Calculated properties

HSE06 ΔSCF on r2SCAN geometries gives a Ga atom (with a share of the trapped electrons; neighbours O at 1.84, 1.84 and 1.86 Å; nearest metal In at 2.57 Å; 3.54 Å from the defect) at interstitial H (charge -1; as a hydroxyl; nearest metals Zn at 2.6 Å, Zn at 2.7 Å, Zn at 2.8 Å, In at 2.9 Å and In at 3.3 Å) in InGaZnO₄ quenched into the amorphous state at 270 K ps⁻¹ (remark: not checked against measurements; a learned potential made the glass; metals trap two of the electrons, and in HSE06 such forms are almost never as stable as charge +1; includes a lasting rearrangement of the glass; without the cell's charged background, about 0.2 eV higher per unit of positive charge) a Ga 2p core-level binding energy shift relative to the Ga average in the defect-free film of -0.77 eV.